| Compound | Space group | Case | Method | Remark | ΔE_sub [eV] |
|---|---|---|---|---|---|
| cubic Nb3In | Pm-3n | vanadium dopant on a Nb site, 1 in 24 | r²SCAN+SOC | doubtful: it includes the strain energy of another functional's geometry | 0.39 |
| cubic PdAl2 | Fm-3m | Pb_Al defect, 1 in 32 | HSE06 | doubtful | 1.16 |